Simulation summary

Hf2ZnC [No. 194], (10-10) face, 14.0 Å thick layer by HISS (remark: doubtful: it includes the strain energy of another functional's geometry) → E_surf 2.32 J m⁻²
VCu2 [No. 139], (110) face, 8.8 Å thick layer by r2SCAN+D3(BJ)-ATM → E_surf 2.45 J m⁻²
CdGaAsS [No. 160], (11-20) face, 12.1 Å thick layer by MS-B86bl (remark: doubtful: it includes the strain energy of another functional's geometry) → E_surf 0.37 J m⁻²
IrNiCuAl [No. 216], (110) face, 4.1 Å thick layer by DFT (PBEsol) → E_surf 2.17 J m⁻²
Pd3S2 [No. 155], (10-11) face, 17.5 Å thick layer by hybrid DFT (HSE06) (remark: doubtful: it includes the strain energy of another functional's geometry) → E_surf 0.47 J m⁻²
Ti4FeNi [No. 123], (101) face, 11.3 Å thick layer by hybrid DFT (HSE06) (remark: doubtful: it includes the strain energy of another functional's geometry) → E_surf 2.60 J m⁻²
Cu6Zn5Ge [P2/m], (001) surface, 19.1 Å film by hybrid DFT (HSE06) (remark: doubtful: it includes the strain energy of another functional's geometry) → E_surf 1.01 J m⁻²
BaYIn2 [No. 123], (110) face, 8.3 Å thick layer by DFT-LDA (remark: doubtful: it includes the strain energy of another functional's geometry) → E_surf 0.75 J m⁻²
Ba2Se3 [No. 109], (110) face, 12.8 Å thick layer by mBEEF (remark: doubtful: it includes the strain energy of another functional's geometry) → E_surf 0.34 J m⁻²
RbAgO2 [No. 63], (100) face, 11.6 Å thick layer by DFT (r2SCAN) → E_surf 0.23 J m⁻²
Li2CdSb [No. 225], (110) face, 9.5 Å thick layer by DFT-LDA → E_surf 0.69 J m⁻²
Ca2Ga3Al [Cm], (010) surface, 4.5 Å film by PET-OMAD-S (machine-learned potential) → E_surf 0.86 J m⁻²
RuRhTe4 [No. 14], (010) face, 12.8 Å thick layer by DFT (r2SCAN) → E_surf 0.62 J m⁻²
CaAgCuSi2 [No. 119], (100) face, 6.2 Å thick layer by r2SCAN+rVV10+SOC → E_surf 1.39 J m⁻²
CoPt5 [No. 189], (10-10) face, 4.1 Å thick layer by PET-OMat-S (machine-learned potential) → E_surf 2.02 J m⁻²
Ba2Ag2AsSb [P-6m2], (11-20) surface, 9.4 Å film by r2SCAN+D3(BJ)-ATM → E_surf 0.84 J m⁻²
Zr3Ti2Ag [P4/mmm], (110) surface, 8.7 Å film by DFT (r2SCAN) → E_surf 1.66 J m⁻²
MgCd2S2Se [No. 44], (100) face, 10.4 Å thick layer by DFT (r2SCAN) → E_surf 0.50 J m⁻²
arsenopyrite-type rhodium diantimonide, (001) face, 9.0 Å thick layer by hybrid DFT (HSE06) (remark: doubtful: it includes the strain energy of another functional's geometry) → E_surf 1.01 J m⁻²
Ag9Cu [No. 123], (101) face, 11.3 Å thick layer by DFT (r2SCAN) → E_surf 1.12 J m⁻²
TmPt3 [Pm-3m], (111) surface, 4.7 Å film by LDA (VWN) (remark: doubtful: it includes the strain energy of another functional's geometry) → E_surf 1.78 J m⁻²
KIrF6 (potassium hexafluoroiridate(V)) [No. 166], (11-20) face, 11.4 Å thick layer by DFT (PBEsol) → E_surf 0.06 J m⁻²
Cs2TaBr6 [No. 225], (110) face, 3.8 Å thick layer by MACE-MPA-0 (machine-learned potential) → E_surf 0.11 J m⁻²
Cs2NiH4 [No. 139], (100) face, 9.1 Å thick layer by DFT (r2SCAN) → E_surf 0.21 J m⁻²